{"formula": "Al-doped SrZrO3 perovskite with 1 Al on Zr sites and 1 interstitial hydrogen per 8 f.u.", "case": "lowest arrangement found, stress-free, space group P1, pseudocubic axes a ≤ b ≤ c, single domain at 0 K and fixed strain", "xc": "PBEsol", "remark": "the same calculation in r2SCAN+rVV10 missed its lab check; the cell is polar, so this may be a frozen ferroelectric's response", "avg. static dielectric constant κ": 41.6, "static dielectric constant along a": 42.9, "static relative permittivity along the b axis": 38.4, "ε_c(0)": 43.5}
{"formula": "anatase TiO2/HfO2 (100) superlattice", "case": "3 and 1 cation planes in turn, stress-free, space group P21/m, the ideal anatase cell's axes, single domain at 0 K and fixed strain", "xc": "LDA", "remark": "the same calculation in r2SCAN+rVV10 missed its lab check", "avg. static dielectric constant κ": 50.0, "out-of-plane static dielectric constant": 70.9, "static dielectric constant along a": 71.0, "static relative permittivity along the b axis": 55.3, "ε_c(0)": 23.6}